{"compound": "gaseous RhF4⁺", "system": "singlet, cation of: rhodium tetrafluoride", "method": "PBE0-D3(BJ)//ωB97X-D3(BJ)", "remark": "a ground state's spin is unsure", "ΔE(singlet → triplet) excluding zero-point energy [eV]": 0.09}